First-principles data

formula; space group; system; theory; result
InScCaSrTe₄; P2/m, monoclinic; -; DFT (r2SCAN); "theoretical density 4.98 g/cm^3; energy above the convex hull of competing phases 42 meV atom⁻¹; cohesive energy 3.88 eV/atom"
CoMnSi; P6₃/mmc, hexagonal; spin polarisation off; DFT (r2SCAN); "theoretical density 7.41 g/cm^3; cohesive energy 4.22 eV/atom; DOS(E_F) 2.056 per eV per atom"
Ni₂CaSi₂; I4/mmm, tetragonal; -; r2SCAN+rVV10; "theoretical density 4.73 g/cm^3; energy above the convex hull of competing phases -45 meV atom⁻¹; cohesive energy 4.99 eV/atom; DOS(E_F) 0.54 per eV per atom"
CoK₃O₄; P2₁3, cubic; spin polarisation off; r2SCAN+U; theoretical density 2.93 g/cm^3